Simulation summary

r2SCAN+rVV10 gives C18H14FNO3S (P-1, No. 2) a formation energy of -0.17 eV/atom.
r²SCAN predicts that ScNpMoO6 (P42nm) has a formation energy of -3.04 eV/atom.
r2SCAN+U predicts that Na2Mn(SeO4)2·2H2O (P21/c) has a formation energy of -1.36 eV/atom.
r2SCAN+rVV10 predicts that TlHgBr2F (P21/m, No. 11) has a formation energy of -1.08 eV/atom.
r²SCAN gives wurtz-kesterite Li2ZnSnSe4 a formation energy of -0.95 eV/atom.
r²SCAN gives Hf4Rh5Pt (C2/m, No. 12) a formation energy of -0.99 eV/atom.
r2SCAN+rVV10 gives BaRh2Bi2 (I4/mmm, No. 139) a formation energy of -0.47 eV/atom.
r²SCAN gives Li17Ag3Sn6 (P31m, No. 157) a formation energy of -0.38 eV/atom.
r²SCAN gives Na6PdAu2 (R-3m, No. 166) a formation energy of -0.20 eV/atom.
r2SCAN+rVV10 predicts that K3Cr2VTe6 (C2/m, No. 12) has a formation energy of -0.81 eV/atom.
r²SCAN gives Ni3Pd2Pt6 (P-1, No. 2) a formation energy of -0.06 eV/atom.
r2SCAN+rVV10 gives BaAgNpSe3 (Cmcm) a formation energy of -1.67 eV/atom.
r2SCAN+rVV10 gives CsAgHgCl4 (P21/m, No. 11) a formation energy of -1.21 eV/atom.
r²SCAN gives Ta2V3Si (P63/mmc, No. 194) a formation energy of -0.37 eV/atom.
r²SCAN predicts that YAgAl (P-62m, No. 189) has a formation energy of -0.45 eV/atom.
r²SCAN gives Fe2Ni9Al (P4/mmm, No. 123) a formation energy of -0.23 eV/atom.
r²SCAN gives wurtz-stannite Cu2CdSnS4 a formation energy of -0.53 eV/atom.
r2SCAN+rVV10 predicts that NaSbBr4 (C2, No. 5) has a formation energy of -1.01 eV/atom.
r2SCAN+U gives Mn3Ti3Sn2O16 (Cm, No. 8) a formation energy of -2.31 eV/atom.
r²SCAN predicts that Mn2AuSe4 (Fd-3m) has a formation energy of -0.55 eV/atom.
r²SCAN gives PtAgZn4 (C2/m, No. 12) a formation energy of -0.23 eV/atom.
r2SCAN+U predicts that Cu2MnTi3(PO4)6 (P1, No. 1) has a formation energy of -2.50 eV/atom.
r²SCAN gives CaSnF6 (Fm-3m, No. 225) a formation energy of -3.32 eV/atom.
r²SCAN predicts that NbW3 (Immm, No. 71) has a formation energy of -0.05 eV/atom.
r²SCAN predicts that TlGaSiO4 (P63, No. 173) has a formation energy of -2.24 eV/atom.
r²SCAN predicts that Y4PtZn2Al (R-3m, No. 166) has a formation energy of -0.65 eV/atom.
r2SCAN+U gives CsNp3O9 (P-1, No. 2) a formation energy of -2.92 eV/atom.
r²SCAN predicts that BaB4O6F2 (Cc, No. 9) has a formation energy of -2.94 eV/atom.
r²SCAN gives La2Ag5Al3 (P-4m2, No. 115) a formation energy of -0.29 eV/atom.
r²SCAN gives CaCuRhO4 (Imma, No. 74) a formation energy of -1.48 eV/atom.
r²SCAN predicts that RuRh5Al6 (Immm, No. 71) has a formation energy of -1.13 eV/atom.
r2SCAN+rVV10 predicts that Nb2NiS5 (Cmcm, No. 63) has a formation energy of -1.04 eV/atom.